* Nb2MnPd (space group P4/mmm), (110) surface, 6.1 Å film: HSE06 hybrid DFT (remark: doubtful) density of states within about 0.2 eV of the Fermi level 0.375 states/eV per atom
* intermetallic BaCa2Mg, (110)-oriented slab, thickness ≈ 12 Å, indices referred to the ordered cell, La substituted for the outermost Ca: HSE06 hybrid DFT (remark: doubtful) density of states within about 0.2 eV of the Fermi level 0.960 states/eV per atom
* Pt3Sn (space group P63/mmc), (0001) surface, 4.6 Å film: vdW-DF2 density of states within about 0.2 eV of the Fermi level 1.056 states/eV per atom
* intermetallic Co3Al (11-20) (space group P-6m2, No. 187), d_slab = 6.4 Å: WC density of states within about 0.2 eV of the Fermi level 0.996 states/eV per atom, spin polarisation near the Fermi level -48.16 %, largest spin moment on one atom 1.858 μB
* PtSbSe (010) (space group Pmn21, No. 31), d_slab = 5.2 Å: BEEF-vdW (remark: doubtful) density of states within about 0.2 eV of the Fermi level 0.540 states/eV per atom
* intermetallic Y3PdAg2 (110) (space group P4/mmm, No. 123), d_slab = 5.0 Å: r2SCAN+SOC density of states within about 0.2 eV of the Fermi level 0.900 states/eV per atom
* Hf3Ru2Ni (space group P4/mmm): HSE06 hybrid DFT density of states within about 0.2 eV of the Fermi level 0.550 states/eV per atom
* lanthanum antimonide (La2Sb) (space group Pnma, No. 62), (001) facet, d_slab = 5.2 Å: DFT (PBEsol) density of states within about 0.2 eV of the Fermi level 1.551 states/eV per atom
* Pt2Pd (space group I4/mmm), (110) surface, 7.8 Å film: r2SCAN+D3(BJ)-ATM density of states within about 0.2 eV of the Fermi level 1.660 states/eV per atom
* Nb4SiBi2 (101) (space group I4/mcm, No. 140), d_slab = 11.1 Å: rev-vdW-DF2 density of states within about 0.2 eV of the Fermi level 0.771 states/eV per atom
* In5N2P2Sb (space group I-4m2): r2SCAN meta-GGA (remark: doubtful) density of states within about 0.2 eV of the Fermi level 0.174 states/eV per atom
* HfRhNiSn (space group F-43m): DFT-LDA density of states within about 0.2 eV of the Fermi level 0.684 states/eV per atom, mean Fermi velocity 3.323 10⁵ m/s
* nickel indium tin antimonide (Ni6In2SnSb) (space group P-6m2, No. 187): DFT-LDA density of states within about 0.2 eV of the Fermi level 0.595 states/eV per atom
* intermetallic Ca3Pd2Au (010) (space group Cmmm, No. 65), d_slab = 14.8 Å: r2SCAN+SOC (remark: doubtful) density of states within about 0.2 eV of the Fermi level 0.369 states/eV per atom
* intermetallic Hf3Pt2NiAl3 (10-10) (space group P-62m, No. 189), d_slab = 12.2 Å: DFT-LDA (remark: doubtful) density of states within about 0.2 eV of the Fermi level 0.579 states/eV per atom
* intermetallic Ni3Cu2Al5 (100) (space group Cmmm, No. 65), d_slab = 8.1 Å: DFT (PBEsol) density of states within about 0.2 eV of the Fermi level 0.474 states/eV per atom